| Compound | Space group | System | Method | Result |
|---|---|---|---|---|
| Mn3Al2B2 | P2/m | (10-1) surface | r²SCAN | surface formation energy 1.81 J/m² |
| Ni5O8 | R-3m, No. 166 | - | r2SCAN+U | phonon mean free path at 50% cumulative lattice thermal conductivity at room temperature (BTE, r2SCAN+U) 79.7 nm; Γ_4ph/Γ_total of heat-carrying phonons at room temperature (r2SCAN+U, BTE) 3.0 % |
| In2Se2S | P6_1, No. 169 | - | r2SCAN, from the elastic constants | longitudinal sound velocity v_l (polycrystalline average) 2.99 km/s; S-wave velocity V_S of the polycrystalline aggregate 1.66 km/s; θ_D from the elastic constants C_ij 180 K |
| Ba(BF4)F | P21/m | (001) surface | r²SCAN | valence band maximum below the vacuum level 10.55 eV |
| VRh3 | Pm-3m, No. 221 | - | r²SCAN | minimum over directions of the phonon-limited resistivity ρ at room temperature (r2SCAN, with SOC correction if any) 10.46 uOhm cm |
| Hg2ZnTe3 | Cc, No. 9 | - | r²SCAN | modulus of rigidity 17 GPa; modulus of elasticity 45 GPa |
| Zr3GeC | Cmcm | (001) surface | r²SCAN | surface formation energy 2.14 J/m² |
| Ti3Co5 | Cmmm, No. 65 | - | r²SCAN | net magnetization 0.64 μB/atom |